Calculated properties

1. amorphous InGaZnO₄ with a low mass density of 4.75 g cm⁻³, O atom (bonded to 2 In and 2 Zn; 3.92 Å from the defect) at interstitial H (charge -1; as a hydroxyl; nearest metals Zn at 2.5 Å, In at 2.9 Å, Ga at 3.3 Å, Ga at 3.4 Å and Zn at 3.6 Å): r²SCAN (remark: not checked against measurements; a learned potential made the glass; it may ionize in a larger cell; metals trap two of the electrons, and in HSE06 such forms are almost never as stable as charge +1; without the cell's charged background, about 0.2 eV higher per unit of positive charge; with the core hole its sign may differ) initial-state O 1s binding-energy shift (relative to its element's mean in the defect-free film) -0.40 eV, initial-state O 1s binding-energy shift (relative to the same atom without the defect) -0.25 eV